## underdense amorphous InGaZnO4 of density 5.24 g/cm³, O atom (bonded to 1 In, 1 Ga and 1 Zn at 1.88 to 2.01 Å), defect-free, quenched sample 3
DFT (r2SCAN) results
remark: such values missed their lab check; a learned potential made the glass
C_Q (e²qQ/h) of ¹⁷O: 5.81 MHz
quadrupolar asymmetry: 0.83